Crystal	Symmetry	Functional	Result
Cs12Pb11GaBr24Cl12	P1	DFT (r2SCAN)	calculated density 4.66 g cm⁻³; decomposition energy (negative if stable) 33 meV atom⁻¹; cohesive energy 3.05 eV atom⁻¹
CaLa₂Sb₂	I4/mmm	r²SCAN+rVV10	calculated density 5.61 g cm⁻³; decomposition energy (negative if stable) 35 meV atom⁻¹; cohesive energy 4.47 eV atom⁻¹; N(EF) 0.43 per eV per atom
TiAg₂₀Au₁₅	Pmm2	DFT (PBEsol)	calculated density 14.21 g cm⁻³; decomposition energy (negative if stable) 41 meV atom⁻¹; N(EF) 0.39 per eV per atom
MnRu₅Ga₄	P4/mmm	DFT (r2SCAN)	calculated density 10.37 g cm⁻³; decomposition energy (negative if stable) 30 meV atom⁻¹; cohesive energy 4.91 eV atom⁻¹; N(EF) 0.64 per eV per atom